First-principles data

r2SCAN+rVV10 run on orthorhombic (Pca2_1) Hf0.5Zr0.5O2(001) ferroelectric capacitor with Ti-terminated TiN(111) electrodes at zero bias, 8 cation planes thick, ordered alloy, rock-salt TiN strained to fit the film, abrupt single-domain model, polarization counted from cubic fluorite, with Nb in place of the metal of the electrode's first plane at its top interface, polarized toward the top interface, at the interface that the polarization points away from (remark: not checked against measurements) finished: areal density of contacts from the film's O to the electrode's Ti = 22.7 per nm², shortest length of contacts from the film's O to the electrode's Ti = 2.07 Å, mean length of contacts from the film's O to the electrode's Ti = 2.15 Å, areal density of contacts from the film's Zr to the electrode's Ti = 12.6 per nm², shortest length of contacts from the film's Zr to the electrode's Ti = 2.94 Å, mean length of contacts from the film's Zr to the electrode's Ti = 3.44 Å